DFT results

r²SCAN + transition-state theory run on fluorine interstitial (F_i) in low-density amorphous InGaZnO₄, density 5.24 g/cc, site average (remark: a learned potential made the glass; not checked against measurements; a lower hop is often missed; one hop doesn't show how mobile it is) finished: decimal logarithm of the per-second rate for F hopping to another site over the lowest barrier, charge -1, at 100 °C = 0.3, decimal logarithm of the per-second rate for F hopping to another site over the lowest barrier, charge -1, at 250 °C = 3.8, decimal logarithm of the per-second rate for F hopping to another site over the lowest barrier, charge -1, at 400 °C = 5.8